DFT results

| crystal | symmetry | case | theory | remark | ⁶⁹Ga principal hyperfine coupling constant (smallest in magnitude) [MHz] | intermediate-magnitude principal value of the ⁶⁹Ga hyperfine tensor [MHz] | ⁶⁹Ga principal hyperfine coupling constant (largest in magnitude) [MHz] |
|---|---|---|---|---|---|---|---|
| β-Ga2O3 | C2/m | In on Ga's site next to S on O's site, charge +1, spin 1/2, on the O site with 3 Ga at a mean 1.91 Å and the Ga site with 6 O at a mean 2.00 Å, about C1 symmetry, nucleus: Ga with 4 O at 1.81 to 1.89 Å, 2.88 Å from the atom with the most spin | HSE06 | this charge is never the stable one; the isotropic part lacks core polarization | -39.7 | -40.2 | -43.4 |
| wurtzite GaN | - | manganese dopant on a gallium site next to a nitrogen self-interstitial (Mn_Ga–N_i), charge -1, spin 2, about Cs symmetry, nucleus: Ga with 4 N at 1.92 to 1.96 Å, 3.19 Å from the atom with the most spin, mean of 2 alike | HSE06 | the isotropic part lacks core polarization | 10.3 | 11.0 | 12.9 |